Computed values

AM05 run on SnPtGe (space group F-43m) finished: elastic constant C44 = 17.18 GPa, ν_VRH = 0.418, longitudinal sound speed in the polycrystalline material = 3.713 km s⁻¹, polycrystalline transverse sound velocity = 1.390 km s⁻¹, Debye temperature (elastic) = 172.5 K
GGA-PBEsol run on Mo2ZrSi6 (space group C222, No. 21) (remark: doubtful) finished: λ_e-ph = 0.264, electron mean free path (EMFP) at 300 K = 7.301 nm